Calculated properties

TaN (P-62m) by mTASK => D(E) averaged from about 0.4 eV below to about 0.4 eV above EF 0.089 states/eV per atom
Y2ScZn (P4mm, No. 99), substitutional Ca on the Y site (next to 1 Sc, 8 Y and 4 Zn), 1 in 16 by r2SCAN+SOC => D(E) averaged from about 0.4 eV below to about 0.4 eV above EF 1.174 states/eV per atom
ScW5 (C2/m, No. 12) by DFT-PBEsol => D(E) averaged from about 0.4 eV below to about 0.4 eV above EF 0.691 states/eV per atom
Ta3Ru2Al (P4/mmm, No. 123), neutral Ru vacancy, 24-atom cell by r2SCAN+D3(BJ) => D(E) averaged from about 0.4 eV below to about 0.4 eV above EF 0.673 states/eV per atom
NiAu3As8 (R-3) by optB88-vdW => D(E) averaged from about 0.4 eV below to about 0.4 eV above EF 0.413 states/eV per atom
Hf2Ni2BiSb (C2/m, No. 12) by DFT-r2SCAN (remark: doubtful: the average over energy may be far from the value at the Fermi level itself, and can even change the other way) => D(E) averaged from about 0.4 eV below to about 0.4 eV above EF 0.540 states/eV per atom
Y8ZnTe4Se3 (R-3m, No. 166), neutral interstitial Te, 32-atom cell by DFT-PBEsol => D(E) averaged from about 0.4 eV below to about 0.4 eV above EF 0.470 states/eV per atom
FeCo5 (P-62m, No. 189), substitutional Ru on the Fe site, 1 in 6 by BEEF-vdW => D(E) averaged from about 0.4 eV below to about 0.4 eV above EF 1.168 states/eV per atom, degree of spin polarisation around EF -51.98 %, max. atomic spin moment ms 2.587 μ_B
Nb5B2As (Fmmm, No. 69), neutral Nb vacancy (3-fold site), 32-atom cell by DFT-PBEsol => D(E) averaged from about 0.4 eV below to about 0.4 eV above EF 0.412 states/eV per atom
Ti3Sn (I4/mmm), Nb substituting for Ti (site 1 of 2), 1 in 27 by DFT-PBEsol => D(E) averaged from about 0.4 eV below to about 0.4 eV above EF 1.278 states/eV per atom
Ti2Cr2AlC3 MAX phase, substitutional Hf on the Ti site, 8.33% Hf by DFT-PBEsol => D(E) averaged from about 0.4 eV below to about 0.4 eV above EF 0.560 states/eV per atom, degree of spin polarisation around EF 19.33 %, total spin moment per cell 10.86 μ_B, max. atomic spin moment ms 0.820 μ_B
AgCuZnGeTe4 (I-4), Au substituting for Ag, 1 in 4 by HISS => D(E) averaged from about 0.4 eV below to about 0.4 eV above EF 0.022 states/eV per atom
Rh6SnSb (Fm-3m, No. 225), neutral Rh vacancy, 32-atom cell by DFT-PBEsol => D(E) averaged from about 0.4 eV below to about 0.4 eV above EF 1.054 states/eV per atom
La4AsTe3 (R-3m) by DFT-PBEsol => D(E) averaged from about 0.4 eV below to about 0.4 eV above EF 0.563 states/eV per atom
Nb3CrAl2C2 (P3m1), Sn substituting for Al (15-fold site), 1 in 8 by rMS-RPBEl => D(E) averaged from about 0.4 eV below to about 0.4 eV above EF 0.504 states/eV per atom
Fe5Pt4Ni (Pmmm, No. 47) by GAM => D(E) averaged from about 0.4 eV below to about 0.4 eV above EF 0.708 states/eV per atom, degree of spin polarisation around EF -57.44 %, max. atomic spin moment ms 3.091 μ_B
Cu2ZnAlSe4 (I-42m), Ga substituting for Al, 1 in 4 by DFT-PBEsol => D(E) averaged from about 0.4 eV below to about 0.4 eV above EF 0.472 states/eV per atom
Ba2Sr3InGa5 (P-6m2, No. 187), substitutional Pb on the Ga site (3-fold site), 1 in 20 by DFT-PBEsol => D(E) averaged from about 0.4 eV below to about 0.4 eV above EF 0.585 states/eV per atom
WMo2Ru5 (Fmm2, No. 42) by r2SCAN+SOC => D(E) averaged from about 0.4 eV below to about 0.4 eV above EF 0.798 states/eV per atom
ordered Ti2Sn0.5Si0.5N (P-6m2, No. 187) by DFT (LDA) => D(E) averaged from about 0.4 eV below to about 0.4 eV above EF 0.584 states/eV per atom
C15 NbCo2 (Fd-3m, No. 227), substitutional vanadium on the Co site, 1 in 16 by DFT (LDA) (remark: doubtful: the average over energy may be far from the value at the Fermi level itself, and can even change the other way) => D(E) averaged from about 0.4 eV below to about 0.4 eV above EF 1.369 states/eV per atom
MgFe6P4 (P-6m2, No. 187) by DFT-PBEsol => D(E) averaged from about 0.4 eV below to about 0.4 eV above EF 1.027 states/eV per atom
Hf3Nb3TiC7 (Cm, No. 8), neutral Nb vacancy (site 2 of 3), 42-atom cell by r2SCAN+SOC => D(E) averaged from about 0.4 eV below to about 0.4 eV above EF 0.225 states/eV per atom
monoclinic WP2, substitutional Sc on the W site, 25% Sc by DFT-PBEsol (remark: doubtful: the average over energy may be far from the value at the Fermi level itself, and can even change the other way) => D(E) averaged from about 0.4 eV below to about 0.4 eV above EF 0.281 states/eV per atom